First-principles data

Crystal & Space group & System & Theory & Calculated band gap [eV] & experiment \\
\hline
scheelite-type AgReO4 & - & - & DFT (PBEsol) & 1.89 & - \\
rhombohedral Cu4SnBi10 & R3m & - & hybrid DFT (HSE06) & 0.00 & - \\
orthorhombic Sr3HfF10 & Pmmm & - & DFT (PBEsol) & 4.99 & - \\
trigonal Co2AlSi2 & P-3m1 & - & DFT (LDA) & 0.00 & - \\
rhombohedral Rb4CdAsP & R3m & - & HSE06@PBE & 1.15 & - \\
monoclinic Al2ScInN4 & P2/m & - & DFT (r2SCAN) & 2.26 & - \\
cubic Rb4GeS4 & P-43m & biaxial ε∥ = -4.5%, (001) plane & DFT (PBEsol) & 2.42 & - \\
orthorhombic Li5Cl4Br & Immm & pressure: 10 GPa & DFT (PBEsol) & 5.84 & - \\
beta-SnS & Cmcm & - & HSE06@PBE & 0.66 & SnS (orthorhombic, Pnma): band gap = 1.08 eV (single crystal, 300 K, indirect, optical absorption) \\
SnSi5Ge6 & Pmm2 & +1.5% uniaxial strain along [010] & GLLB-SC & 0.34 & - \\
tetragonal Sb2PAs & P-4m2 & - & hybrid DFT (HSE06) & 0.00 & - \\
trigonal GeSi4C5 & P3m1 & at the lattice parameters of SnSi4C5 & DFT (PBEsol) & 1.60 & - \\
monoclinic YScIn2N4 & Cm & - & revTPSS & 1.11 & - \\
orthorhombic V2HfTa2C5 & Immm & biaxial ε∥ = +0.8%, (010) plane & DFT (PBE) & 0.00 & - \\
trigonal SnSi7C8 & P3m1 & biaxial ε∥ = -1.2%, (0001) plane & DFT (PBEsol) & 0.58 & - \\
hexagonal CsTaS3 & P63mc & biaxial ε∥ = +2%, (0001) plane & HSE06@PBE & 1.34 & - \\